First-principles data

the [Sr(HPO₄)(H₂O)₇] species in an aqueous medium (square antiprismatic, singlet, ligand bound by 1 phosphoryl O, protonated at phosphoryl O; ligand, in any protonation state: phosphate) was studied in B3LYP-D4/C-PCM with 12 explicit outer waters, where its mean bond length from Sr to the ligand's phosphoryl O equals 2.488 Å, its mean bond length from Sr to water equals 2.694 Å, its number of hydrogen bonds donated to the outer waters equals 9 and its number of hydrogen bonds accepted from the outer waters equals 9.